{"compound": "orthorhombic PRe2", "space_group": "Pnma", "method": "vdW-DF3-opt2", "elastic stiffness c33 [GPa]": 513, "elastic stiffness c44 [GPa]": 213, "elastic stiffness c66 [GPa]": 179}
{"compound": "Ba8Sn4S15", "space_group": "Pca21", "method": "B3LYP", "volume per atom [Å³ per atom]": 31.4}